First-principles data

Formula & Space group & System & Theory & Surface formation energy [J m-2] \\
\hline
cubic Sr$_{2}$Rh & Fm$\bar{3}$m, #225 & (1 0 0) surface plane, terminated by half a plane of Rh, with 2 Sr beneath & DFT-r2SCAN & 0.74 \\
tetragonal HfFeGa$_{5}$ & P4/mmm, #123 & (1 1 2) surface plane, terminated by 2 Ga, with HfFeGa beneath & DFT-r2SCAN & 1.04 \\